Compound & Symmetry & Functional & Result \\
\hline
intermetallic Tm6Zn23 & No. 225 & r2SCAN & stiffness matrix element C11 138 GPa; stiffness matrix element C12 65.3 GPa; stiffness matrix element C44 62.3 GPa \\
CoSbTe & No. 31 & r2SCAN & stiffness matrix element C44 95.9 GPa; stiffness matrix element C55 57.6 GPa; stiffness matrix element C66 79.0 GPa \\